## Ag1 P1 S4 (P-1, No. 2)
DD-RSH-CAM with spin-orbit coupling results
computed bandgap: 1.36 eV